HSE06 on r2SCAN geometries gives the 3-layer microtwin on (111) in GaP in F-43m (two interfaces together, periodic repeat of 57 Å) (remark: not checked against measurements; a shift away from the gap comes only from the repetition) a calculated band gap narrowing of 0.016 eV, a valence band edge relative to the perfect crystal's of 0.017 eV and a conduction band edge relative to the perfect crystal's of 0.001 eV.
TASK on r2SCAN geometries gives the inclusion of four cubically stacked layers on (0001) in CdS in P63mc (both faces together, repeated every 54 Å) (remark: not checked against measurements) a calculated band gap narrowing of 0.077 eV, a valence band edge relative to the perfect crystal's of 0.028 eV and a conduction band edge relative to the perfect crystal's of -0.049 eV.
r²SCAN predicts that the I2 stacking fault on (0001) in BeO in P63mc (compressed by 3% perpendicular to the plane, with the work term for that constant stress included, periodic images 51 Å apart) (remark: not checked against measurements) has a calculated band gap narrowing of 0.305 eV, a valence band edge relative to the perfect crystal's of 0.042 eV and a conduction band edge relative to the perfect crystal's of -0.263 eV.
TASK on r2SCAN geometries predicts that the (11-20) PSF in BN in P63mc (translation 1/2[1-101], fault repeat distance of 31 Å) (remark: not checked against measurements) has a calculated band gap narrowing of 0.291 eV, a valence band edge relative to the perfect crystal's of 0.040 eV and a conduction band edge relative to the perfect crystal's of -0.251 eV.
HSE06 on r2SCAN geometries gives the hexagonal stacking inclusion, four layers thick, on (111) in BP in F-43m (two interfaces together, periodic repeat of 50 Å) (remark: not checked against measurements; a shift away from the gap comes only from the repetition) a calculated band gap narrowing of 0.108 eV, a valence band edge relative to the perfect crystal's of 0.148 eV and a conduction band edge relative to the perfect crystal's of 0.040 eV.
r²SCAN predicts that the coherent twin interface on the (111) plane in BAs in F-43m (twinned by rotation, not reflection, boundary recurring every 36 Å) (remark: not checked against measurements; a shift away from the gap comes only from the repetition) has a calculated band gap narrowing of -0.024 eV, a valence band edge relative to the perfect crystal's of 0.021 eV and a conduction band edge relative to the perfect crystal's of 0.045 eV.
TASK on r2SCAN geometries gives the (110) antiphase boundary in InSb in F-43m (after lateral rigid-body translation from the ideal structure, 2% in-plane biaxial tensile strain, fault spacing 30 Å) (remark: not checked against measurements; a shift away from the gap comes only from the repetition) a calculated band gap narrowing of 0.081 eV, a valence band edge relative to the perfect crystal's of 0.203 eV and a conduction band edge relative to the perfect crystal's of 0.122 eV.
r²SCAN predicts that the 3-layer microtwin on (111) in BeTe in F-43m (two interfaces together, periodic repeat of 59 Å) (remark: not checked against measurements; a shift away from the gap comes only from the repetition) has a calculated band gap narrowing of -0.017 eV, a valence band edge relative to the perfect crystal's of 0.015 eV and a conduction band edge relative to the perfect crystal's of 0.032 eV.
HSE06 on r2SCAN geometries gives the intrinsic stacking fault on (111) in CdTe in F-43m (repeated every 53 Å) (remark: a shift away from the gap comes only from the repetition) a calculated band gap narrowing of -0.004 eV, a valence band edge relative to the perfect crystal's of 0.002 eV and a conduction band edge relative to the perfect crystal's of 0.007 eV.
HSE06 on r2SCAN geometries predicts that the (110) antiphase boundary in AlP in F-43m (sheared in-plane away from the ideal structure, repeat length 29 Å) (remark: not checked against measurements) has a calculated band gap narrowing of 0.710 eV, a valence band edge relative to the perfect crystal's of 0.640 eV, a conduction band edge relative to the perfect crystal's of -0.070 eV and a calculated band gap without the fault of 2.281 eV.
r²SCAN gives the extrinsic-type stacking fault on the (0001) plane of ZnS in P63mc (repeat distance 53 Å) (remark: not checked against measurements; a shift away from the gap comes only from the repetition) a calculated band gap narrowing of 0.019 eV, a valence band edge relative to the perfect crystal's of -0.001 eV and a conduction band edge relative to the perfect crystal's of -0.020 eV.
HSE06 on r2SCAN geometries gives the shifted (110) APB in CdSe in F-43m (sheared in-plane away from the ideal structure, repeat length 30 Å) (remark: not checked against measurements; a shift away from the gap comes only from the repetition) a calculated band gap narrowing of 0.048 eV, a valence band edge relative to the perfect crystal's of 0.109 eV and a conduction band edge relative to the perfect crystal's of 0.060 eV.
TASK on r2SCAN geometries gives the intrinsic stacking fault on (111) in InP in F-43m (under 2% tensile biaxial strain in the plane, repeated every 47 Å) (remark: not checked against measurements; a shift away from the gap comes only from the repetition) a calculated band gap narrowing of -0.021 eV, a valence band edge relative to the perfect crystal's of -0.006 eV and a conduction band edge relative to the perfect crystal's of 0.015 eV.
HSE06 on r2SCAN geometries predicts that the (10-10) inversion domain boundary with the IDB* structure in GaN in P63mc (εxx = εyy = +2% with x and y in the plane, one per 30 Å in a periodic cell) (remark: not checked against measurements; a shift away from the gap comes only from the repetition) has a calculated band gap narrowing of -0.025 eV, a valence band edge relative to the perfect crystal's of -0.006 eV and a conduction band edge relative to the perfect crystal's of 0.019 eV.
TASK on r2SCAN geometries predicts that the coherent twin boundary through the anions on (111) in PbTe in Fm-3m (repeated every 30 Å) (remark: not checked against measurements) has a calculated band gap narrowing of 0.102 eV, a valence band edge relative to the perfect crystal's of 0.033 eV and a conduction band edge relative to the perfect crystal's of -0.070 eV.
r²SCAN gives the cubic stacking inclusion, four layers thick, on (0001) in SiC in P63mc (two interfaces together, periodic repeat of 55 Å) (remark: not checked against measurements) a calculated band gap narrowing of 0.774 eV, a valence band edge relative to the perfect crystal's of 0.106 eV and a conduction band edge relative to the perfect crystal's of -0.668 eV.